DFT results

1. isolated system of one neutral manganese atom and one neutral cadmium atom, lowest electronic state found, spin-unrestricted: scalar-relativistic r2SCAN expectation value of S² (2.2 Å apart) 9.06, expectation value of S² (2.4 Å apart) 8.79, expectation value of S² (2.6 Å apart) 8.78, expectation value of S² (2.8 Å apart) 8.78, expectation value of S² (3 Å apart) 8.79
2. isolated system of one neutral hydrogen atom and one neutral sodium atom, lowest electronic state found, spin-unrestricted: scalar-relativistic r2SCAN expectation value of S² (0.25 Å apart) 0.00, expectation value of S² (0.3 Å apart) 0.00, expectation value of S² (0.35 Å apart) 0.00, expectation value of S² (0.4 Å apart) 0.00, expectation value of S² (0.45 Å apart) 0.00, expectation value of S² (0.5 Å apart) 0.00
3. isolated system of one neutral neon atom and one neutral potassium atom, lowest electronic state found, spin-unrestricted: scalar-relativistic r2SCAN expectation value of S² (0.4 Å apart) 3.75, expectation value of S² (0.45 Å apart) 3.76, expectation value of S² (0.5 Å apart) 0.97, expectation value of S² (0.6 Å apart) 0.76, expectation value of S² (0.7 Å apart) 0.75, expectation value of S² (0.8 Å apart) 0.75
4. isolated system of one neutral iron atom and one neutral bismuth atom, lowest electronic state found, spin-unrestricted: scalar-relativistic r2SCAN expectation value of S² (2.4 Å apart) 8.87